First-principles data

Compound & Space group & Theory & Remark & Bulk modulus K [GPa] \\
\hline
Ta2NbWC3 & R3m & DFT-PBEsol & - & 310 \\
Sc₃Mn₂IrGe₃ & Amm2 & PET-OMat-S (machine-learned potential) & - & 112 \\
Ir₄Pt₂Al₃Co₃ & I4/mmm & PET-OMat-S (machine-learned potential) & - & 213 \\
CsAuZnTe₂ & Cmme & WC & - & 22 \\
TiTa₂Si₆ & C222 & PET-MAD-S 1.6 (machine-learned potential) & - & 155 \\
BaAlGaSe₄ & Ama2 & DFT-PBEsol & - & 30 \\
BaMgCuAs₂ & I-4m2 & MACE-MPA-0 (machine-learned potential) & - & 40 \\
Cu₂CoBr₄ & I-42m & DFT-PBEsol & - & 25 \\
Pb₂Sn₄S₃Se₃ & P-3m1 & MACE-MPA-0 (machine-learned potential) & - & 49 \\
Ti₈In & I4/mmm & MACE-MPA-0 (machine-learned potential) & - & 114 \\
RuNi₄Al₅ & C2/m & SevenNet-l3i5 (machine-learned potential) & - & 173 \\
Ca2MgMoO6 & Fm-3m & DFT-PBEsol & - & 149 \\
BaInAgSSe₂ & Cmcm & DFT-PBEsol & - & 50 \\
Pd₅Se₄ & P2₁/c & PET-OMAD-S (machine-learned potential) & - & 118 \\
V₂MnRu₃ & P4/mmm & DFT-PBEsol & not the ground state & 243 \\
Gd₂Bi₂S₃O₃ & Cm & MACE-MPA-0 (machine-learned potential) & - & 40 \\